Computed values

compound; theory; remark; result
I4/mmm CaO2(001) on P63/mmc WSe2(0001); r2SCAN+rVV10; -; "work of separation 0.36 J/m²; shortest distance across 2.96 Å; interface dipole -0.18 eV"
LaP(100) covered by Cu(111); r2SCAN+rVV10; this method failed a lab check: work of separation; work of separation 1.76 J/m²
SnO(001) covered by InGaSb2(100) [zincblende (110)]; r2SCAN+rVV10; -; "work of separation 0.25 J/m²; shortest distance across 3.55 Å; interface dipole 0.10 eV"
Pt3Sn(111) coating on C(001) (diamond type); r2SCAN+rVV10; this method failed its lab check; "work of separation 3.32 J/m²; work of adhesion (at most twice the metal's surface energy) 3.32 J/m²; contact angle 20 degrees"
CsBr(110) covered by rhombohedral CuAlO2(01-12); r2SCAN+rVV10; -; "work of separation 0.59 J/m²; shortest distance across 2.84 Å; interface dipole 1.08 eV"
InGaN2(010) [wurtzite (10-10)] covered by Ni(111); r2SCAN+rVV10; this method failed a lab check: work of separation; work of separation 2.58 J/m²
Fm-3m BaS(100) on P63/mmc SrAgP(10-12); r2SCAN+rVV10; -; "work of separation 0.76 J/m²; shortest distance across 2.62 Å; interface dipole -1.33 eV"
FeCo(110) covered by NiAl(110); r2SCAN+rVV10; -; "work of separation 4.65 J/m²; shortest distance across 2.47 Å; contact potential -0.15 eV"
hexagonal ZnS(10-10) [4H polytype] covered by PbSe(111); r2SCAN+rVV10; -; "work of separation 0.35 J/m²; shortest distance across 2.40 Å; interface dipole -1.01 eV"
Pd3P2S8(0001) covered by BaTe(100); r2SCAN+rVV10; -; "work of separation 0.13 J/m²; shortest distance across 3.37 Å; interface dipole -0.38 eV"
SrO(100) covered by cubic LaAlO3(110); r2SCAN+rVV10; -; "work of separation 0.83 J/m²; shortest distance across 2.37 Å; interface dipole 2.02 eV"
RbAlF4(001) covered by Sr3SiO(010); r2SCAN+rVV10; -; "work of separation 0.60 J/m²; shortest distance across 2.50 Å; interface dipole 3.40 eV"
Ir4Si5(001) covered by CuTe(001); r2SCAN+rVV10; -; "work of separation 0.86 J/m²; shortest distance across 2.61 Å; contact potential 0.14 eV"
Ba(110) coating on paratellurite-structured TeO2(100); r2SCAN+rVV10; "the interface didn't stay intact; this method failed its lab check"; "work of separation 6.15 J/m²; work of adhesion (at most twice the metal's surface energy) 0.80 J/m²; contact angle 0 degrees"
Cr(111) covered by WTe2(001); r2SCAN+rVV10; -; "work of separation 1.46 J/m²; shortest distance across 2.63 Å; contact potential 0.95 eV"
Ni3Sn4(001) covered by PrPt2(100); r2SCAN+rVV10; -; "work of separation 2.67 J/m²; shortest distance across 2.58 Å; contact potential -0.17 eV"